DFT results

crystal	system	theory	σ$_{nn}$(ε = 18%) [GPa]
Re substituting for Mo at the Σ3 (111)[1-10] symmetric tilt grain boundary in bcc Mo	one Re atom per 0.17 nm² of boundary, pulled along its normal at 0 K with the lateral lattice held, 30-site bicrystal 4.5 Å across at its narrowest with boundaries 14 Å apart, strain counted from the clean bicrystal's length, tension positive	RPBE	33.2